Calculated properties

1. thermal ALD of CoSi2 on Co/Si-terminated CoSi2(110) from Co(EtCp)2, then SiCl4, then H2, doses: 10 Pa for 2 s then 100 Pa for 10 s then 100 Pa for 10 s, with 5 s purges: a mean-field microkinetic model on optB88-vdW//rev-vdW-DF2 (worse than guessing on published processes) (remark: this model missed its lab check; growth from the precursor alone may be false; the model has no sink for the precursor's carbon, so any that stays limits growth; some by-products' volatility is assumed; no growth of CoSi2, with solid SiC favoured; that may be false, as this functional puts deposition too far uphill) net Co gain per ALD cycle at a substrate temperature of 200 °C 0.010 atoms/nm², net Si gain per ALD cycle at a substrate temperature of 200 °C 0.019 atoms/nm², net Co gain per ALD cycle at a substrate temperature of 300 °C 0.021 atoms/nm², net Si gain per ALD cycle at a substrate temperature of 300 °C 0.042 atoms/nm²
2. Co thermal ALD on the Co(0001) surface with Co(acac)2 as the precursor and CH3CH2OH as the co-reactant, doses: 10 Pa for 2 s then 100 Pa for 10 s, with 5 s purges, acac: acetylacetonate: a mean-field microkinetic model on rev-vdW-DF2 (worse than guessing on published processes) (remark: this model missed its lab check; may miss an oxide, with no Hubbard U; the model has no sink for the precursor's carbon, so any that stays limits growth; saturation is unsure, as dense layers rebuild the surface; no growth of Co, with solid C favoured; that may be false, as this functional puts deposition too far uphill) net Co gain per ALD cycle at a substrate temperature of 100 °C 0.00 atoms/nm², net Co gain per ALD cycle at a substrate temperature of 200 °C 0.00 atoms/nm², net Co gain per ALD cycle at a substrate temperature of 300 °C 0.00 atoms/nm², net Co gain per ALD cycle at a substrate temperature of 400 °C 0.00 atoms/nm²
3. thermal ALD of CoSi on Co/Si-terminated CoSi(100) from CoCp2, then Si3H8, doses: 10 Pa for 2 s then 100 Pa for 10 s, with 5 s purges: a mean-field microkinetic model on RPBE//rev-vdW-DF2 (worse than guessing on published processes) (remark: this model missed its lab check; growth from the precursor alone may be false; the model has no sink for the precursor's carbon, so any that stays limits growth; no growth of CoSi, with solid C favoured; that may be false, as this functional puts deposition too far uphill) net Co gain per ALD cycle at a substrate temperature of 400 °C 0.013 atoms/nm², net Si gain per ALD cycle at a substrate temperature of 400 °C 0.025 atoms/nm²